First-principles data

## tetragonal Zr2PdCu3In2 [P-4m2], neutral Pd vacancy (V_{Pd}), 32-atom cell, from the pure elements
r2SCAN meta-GGA results
ΔEf: 1.55 eV

## K2SnSe3 [P-1], neutral Se-on-Sn antisite, 36-atom cell, from the pure elements
r2SCAN meta-GGA results
ΔEf: 2.30 eV

## tetragonal Ti3Cu2Al [P4/mmm], neutral Ti-on-Al antisite defect (Ti_{Al}), 24-atom cell, from the pure elements
TPSS results
remark: doubtful: it includes the strain energy of another functional's geometry
ΔEf: 0.92 eV

## rhombohedral In6GaPAs6 [R3m], neutral Ga-on-As antisite defect (Ga_{As}) (site 1 of 6), 42-atom cell, from the pure elements
mBEEF results
remark: doubtful: it includes the strain energy of another functional's geometry
ΔEf: 2.09 eV

## tetragonal LaIrGe2Si [I4mm], neutral Ge-on-Si antisite defect (Ge_{Si}), 25-atom cell, from the pure elements
PET-OMat-S (machine-learned potential) results
ΔEf: 0.15 eV

## Au3Cu7 [P-1], neutral Cu-on-Au antisite (next to 2 Au and 10 Cu), 30-atom cell, Cu-rich
HSE06 hybrid DFT results
remark: doubtful: it includes the strain energy of another functional's geometry
ΔEf: -0.09 eV

## CaAlF6 [Fm-3m], neutral Ca-on-Al antisite, 32-atom cell, from the pure elements
DFT-LDA results
remark: doubtful: it includes the strain energy of another functional's geometry
ΔEf: 5.87 eV

## Cs2TlMnCl6 [Fm-3m], neutral Tl-on-Cs antisite, 40-atom cell, from the pure elements
r2SCAN+rVV10 results
ΔEf: 2.77 eV

## rhombohedral Sc6IrO12 [R-3], neutral O vacancy (V_{O}) (3-fold site), 38-atom cell, from the pure elements
DFT (PBEsol) results
ΔEf: 2.75 eV

## Ni7Sn [Fm-3m], neutral Ni vacancy (next to 12 Ni), 32-atom cell, Sn-rich
SevenNet-0 (machine-learned potential) results
ΔEf: 1.19 eV

## monoclinic Pd3Ni3Ag2Sn4 [P2/m], neutral Sn vacancy (V_{Sn}) (site 2 of 2), 24-atom cell, from the pure elements
r2SCAN+rVV10 results
remark: doubtful: it includes the strain energy of another functional's geometry
ΔEf: 2.18 eV

## tetragonal BaMg2AgSi [I4mm], neutral Si-on-Ag antisite defect (Si_{Ag}), 25-atom cell, from the pure elements
r2SCAN meta-GGA results
ΔEf: -0.43 eV